First-principles data

DFT-HSE06 gives the complex formed by H at an interstitial site and a substitutional vanadium impurity at the Si site in 4H-silicon carbide (P63mc) (most stable geometry for each charge state) (remark: not checked against measurements) a Fermi level above EV at which the stable charge state changes between +2 and +1, for a hydrostatic volume change of -1.5% of 0.675 eV, a Fermi level above EV at which the stable charge state changes between +2 and +1, for a hydrostatic volume change of +1.5% of 0.649 eV, a thermodynamic transition level ε(+2/+1) relative to the valence band maximum under -2% biaxial strain in the (001) plane of 0.667 eV, a thermodynamic transition level ε(+2/+1) relative to the valence band maximum under +2% biaxial strain in the (001) plane of 0.491 eV, an ε(+2/+1) − E_VBM for the lowest-energy orientation under [100] uniaxial stress at -1% strain of 0.610 eV and an ε(+2/+1) − E_VBM for the lowest-energy orientation under [100] uniaxial stress at +1% strain of 0.607 eV.
DFT-HSE06 gives the complex formed by a Be substitutional and an As substitutional (BeC–AsC) in diamond (carbon) (most stable geometry for each charge state) a Fermi level above EV at which the stable charge state changes between +1 and 0, for a hydrostatic volume change of -1.5% of 1.741 eV, a Fermi level above EV at which the stable charge state changes between +1 and 0, for a hydrostatic volume change of +1.5% of 1.568 eV, an ε(+1/0) − E_VBM at -2% (001) biaxial strain, lowest-energy orientation of 1.726 eV, an ε(+1/0) − E_VBM at +2% (001) biaxial strain, lowest-energy orientation of 1.215 eV, an ε(+1/0) − E_VBM for the lowest-energy orientation under [110] uniaxial stress at -1% strain of 1.711 eV and an ε(+1/0) − E_VBM for the lowest-energy orientation under [110] uniaxial stress at +1% strain of 1.594 eV.
DFT-HSE06 gives the complex formed by a substitutional Zr impurity at the Si site and a substitutional F impurity at the O site (ZrSi–FO) in low quartz (silica) (most stable geometry for each charge state) (remark: not checked against measurements) a Fermi level above EV at which the stable charge state changes between +1 and -1, for a hydrostatic volume change of -1.5% of 5.236 eV, a Fermi level above EV at which the stable charge state changes between +1 and -1, for a hydrostatic volume change of +1.5% of 5.162 eV, a thermodynamic transition level ε(+1/-1) relative to the valence band maximum under -2% biaxial strain in the (001) plane of 5.296 eV, a thermodynamic transition level ε(+1/-1) relative to the valence band maximum under +2% biaxial strain in the (001) plane of 5.084 eV, an ε(+1/-1) − E_VBM for the lowest-energy orientation under [100] uniaxial stress at -1% strain of 5.221 eV and an ε(+1/-1) − E_VBM for the lowest-energy orientation under [100] uniaxial stress at +1% strain of 5.163 eV.
DFT-HSE06 gives Al on Zr's site next to Y on Hf's site in HfZrO4 (Pc) (an ordered alloy, in its lowest form at each charge) (remark: its two charges lie on unlike sites or axes; not checked against measurements) a Fermi level above EV at which the stable charge state changes between 0 and -2, for a hydrostatic volume change of -1.5% of 1.476 eV, a Fermi level above EV at which the stable charge state changes between 0 and -2, for a hydrostatic volume change of +1.5% of 1.505 eV, a thermodynamic transition level ε(0/-2) relative to the valence band maximum under +2% biaxial strain in the (001) plane of 1.493 eV and a (0/-2) charge transition level above the VBM at +1% strain under uniaxial stress along [100] of 1.484 eV.